| Formula | Case | Method | Remark | Energy relative to the polar Pca21 phase [meV per formula unit] |
|---|---|---|---|---|
| antipolar Pbca phase of Hf0.25Zr0.75O2 with Ca substituted on 3.12% of the cation sites and 1.56% of the O sites vacant for charge compensation | stress-free, one quasi-random Zr24Hf7CaO63 cell | r²SCAN+rVV10 | not checked against measurements | -13.6 |